* InGaZnO4 (amorphous, quench rate = 3 K/ps), Ga atom (bonded to 4 O; 3.50 Å from the defect) at an O vacancy (charge +2; the missing O was bonded to 2 In, 1 Ga and 1 Zn; nearest metals In at 2.4 Å, In at 2.5 Å, Zn at 2.5 Å, Ga at 2.9 Å and Ga at 3.4 Å): r2SCAN (remark: not checked against measurements; a learned potential made the glass; without the cell's charged background, about 0.2 eV higher per unit of positive charge; with the core hole its sign may differ) initial-state Ga 1s core-level shift (CLS) from the mean Ga binding energy in the defect-free film 0.10 eV, Ga 1s binding energy shift in the initial-state approximation, relative to the same atom without the defect 0.07 eV
* bimolecular gas-phase addition step H2 + MoO2Br2 → Mo(OH)2Br2: r²SCAN-D4//ωB97X-D3(BJ) (remark: not checked against measurements) singlet TS enthalpy relative to isolated reactants (T = 298 K) 197.3 kJ mol⁻¹
* a-SiO2 with 4.1 surface OH sites per nm², band of the O-H stretch of hydrogen-bonded OH bonded to Si (one mode per cell) at the reacting site after the step O-H* + O-MoCl4* → (O)2MoCl3* + HCl (earlier: MoCl5 binds at O-H and loses Cl as HCl), cell area 1.5 nm²: PBEsol (remark: such values missed their lab check in r2SCAN+rVV10; one small patch, and a learned potential made the glass; the product may have lower forms) harmonic frequency 3275 1/cm
* CH3NH2* on the N-terminated ε-TaN(10-11) surface: detailed balance with unit sticking on rev-vdW-DF2 (remark: this method missed its lab check on binding energies) lg(k_des/s⁻¹) at T = 200 °C -2.6, lg(k_des/s⁻¹) at T = 300 °C 0.7, lg(k_des/s⁻¹) at T = 400 °C 3.0
* MgNiGe (Pnma), (100) top surface, current in that plane and perpendicular to [010], single crystal with fully diffuse surfaces: r²SCAN + a Boltzmann size-effect model (remark: not checked against measurements; its bulk resistivity comes from a calculation that missed its lab check) electrical resistivity as a 5 nm thin film at 295 K 30.6 μΩ-cm, electrical resistivity as a 10 nm thin film at 295 K 23.7 μΩ-cm, electrical resistivity as a 20 nm thin film at 295 K 20.2 μΩ-cm
* the reaction RuH(PF2)2* → Ru(PF2)2* + H* on Ru(0001): optB88-vdW//rev-vdW-DF2 (remark: the same calculation in rev-vdW-DF2 missed its lab check; no saddle, as the path falls straight to the products) barrier along the proposed path, relative to the adsorbed reactant 0.00 eV
* wurtzite gallium nitride (P6_3mc, hexagonal), pair made of a N self-interstitial and B substituting for Ga, charge +2, spin 1/2, about Cs symmetry, nucleus: B with 3 N at 1.45 to 1.47 Å, part of the defect, 1.45 Å from the atom with the most spin: HSE06 ¹¹B quadrupolar coupling constant C_Q 4.17 MHz, quadrupole asymmetry parameter 0.32, net spin within the atom's Voronoi cell -0.008 electrons, atomic s spin population ρ_s (PAW sphere) -0.004 electrons, atomic p spin population ρ_p (PAW sphere) -0.013 electrons
* amorphous ternary oxide containing gallium and zinc in a mole ratio of 1 to 1, O atom (neighbours Ga at 1.92 Å (which has 4 O), Ga at 1.95 Å (4 O), Zn at 2.03 Å (4 O), Zn at 2.10 Å (4 O); 3.13 Å from the defect) at an O vacancy (charge +1; the missing O was bonded to 2 Ga and 1 Zn; nearest metals Ga at 1.8 Å, Zn at 2.0 Å, Ga at 2.7 Å, Ga at 3.5 Å and Ga at 3.6 Å): r2SCAN (remark: a learned potential made the glass; this form is never the stable one in HSE06) s contribution to the local spin moment in the PAW sphere 0.003 electrons, p-electron spin moment of the atom within its PAW sphere 0.046 electrons